Simulation summary

When the 24 Ga atoms in amorphous phase of In-Ga-Zn-O with 3:2:1 cation stoichiometry (quenched structure 1, no defects) is calculated with r2SCAN meta-GGA (remark: such values missed their lab check; a learned potential made the glass), the mean absolute C_Q(⁷¹Ga) (all sites) is 16.9 MHz, the mean absolute ⁷¹Ga quadrupolar coupling constant C_Q over the 16 sites coordinated by 4 O atoms is 18.1 MHz and the mean absolute ⁷¹Ga quadrupolar coupling constant C_Q over the 8 sites coordinated by 5 O atoms is 14.4 MHz.
When an O atom (bonded to 3 In; 3.92 Å from the defect) at interstitial H (charge -1; as H on metal; nearest metals In at 2.0 Å, In at 2.0 Å, In at 2.6 Å, In at 2.8 Å and In at 3.4 Å) in amorphous In2O3 is calculated with LAK on r2SCAN geometries (remark: such values missed their lab check; a learned potential made the glass; usually not the lowest form at this charge), the ¹⁷O NMR quadrupolar coupling parameter C_Q is 5.26 MHz.